Compound & Symmetry & System & Method & Remark & Result \\
\hline
zinc blende GaAs & F$\bar{4}$3m, No. 216 & Os atom occupying a Ga lattice site, net spin 0 μB at charge +1 and 1 μB at charge 0 & HSE06 hybrid DFT & such values missed their lab check & emission FWHM at 0 K for electron capture in charge state +1 0.12 eV; emission FWHM at 0 K for hole capture in charge state 0 0.12 eV \\
6.5 O atoms nm⁻² on initially bare Si$_{0.5}$Ge$_{0.5}$(100) with p(2×2) buckled dimers & - & removal of one surface atom as SiO(g), 1.23 nm² cell & HSE06//r²SCAN+rVV10 & not checked against measurements; a rebuilt layer, which a real surface needn't reach; an upper bound; one random arrangement of the alloy & energy of removal at the most favourable site found, using surface ligands where any are needed 3.20 eV \\
bare (111)-oriented Rh & - & band of the rock of CH3 bonded to Al (mixed with the Al-C stretch of CH3 bonded to Al; 2 modes per cell) at the reacting site before the step Cl* + AlMe2* → AlMe2Cl (earlier: AlMe2Cl monomer dissociates at its bond to Cl), 1.0 nm² cell & GGA-PBEsol & such values missed their lab check in r2SCAN+rVV10 & intensity-weighted ⟨ν̃_harm⟩ 637 cm^-1 \\
Al(N(CH3)2)3 adsorbed on Al-terminated θ-CuAl2(001) precovered with 8.2 Cl per nm² & - & 1.83 nm² cell & optB88-vdW//rev-vdW-DF2 & the same calculation in rev-vdW-DF2 missed its lab check on clean surfaces; the surface itself rearranges; it binds differently on the clean surface & shift in adsorption energy vs. the clean surface (positive if weaker) 1.84 eV \\